Computed values

Cu3FeSe4 (P-43m), neutral selenium vacancy (VSe), 32-atom simulation cell | PBEsol | average DOS within approximately ±0.4 eV of the Fermi level 0.464 states/eV per atom | spin polarisation near the Fermi level 57.76 % | cell spin magnetic moment 12.02 Bohr magnetons | highest spin magnetic moment among all atomic sites 2.642 Bohr magnetons